First-principles data

crystal  functional  remark  result
the reaction SiCl2CH3* → CH3* + SiCl2* on Si-terminated ZrSi2(021) (axes c < a < b)  RPBE//rev-vdW-DF2  -  activation energy from the adsorbed reactant 1.82 eV
the reaction CH3C(CH2)CH3* → CH3C(CH)CH3* + H* on Ru(10-11)  RPBE//rev-vdW-DF2  -  activation energy from the adsorbed reactant 0.38 eV; transition-state energy referenced to the vapor-phase reactant 0.03 eV
F atom transfer from adsorbed SiCl₂F to the Si-terminated CoSi₂(111) surface, leaving SiCl₂*  RPBE//rev-vdW-DF2  -  activation energy from the adsorbed reactant 0.58 eV
reaction Ta(N(CH3)2)(NH3)* → Ta(N(CH3)2)(NH2)* + H* on N-terminated ε-TaN(10-11)  optB88-vdW//rev-vdW-DF2  the same calculation in rev-vdW-DF2 missed its lab check  activation energy from the adsorbed reactant 0.79 eV